First-principles data

Q: What does r2SCAN+rVV10 give for a full inhibitor layer of dichlorodimethylsilane (bound by SiMe2Cl2 → SiC2H6Cl* + Cl*) on pristine Cu(111) (2.0 molecules per nm² in a 1.48 nm² surface cell) (remark: this layer may not form)?
A: The average silicon–copper distance for the bonds that attach the adsorbate to the surface is 2.48 angstrom, the average chlorine–copper distance for the bonds that attach the adsorbate to the surface is 2.57 angstrom, the mean Bader charge of the largest adsorbed fragment of a molecule is -0.04 e and the change in surface dipole moment per simulation cell from the uninhibited surface (positive when its positive end faces outward) is 0.43 e Å.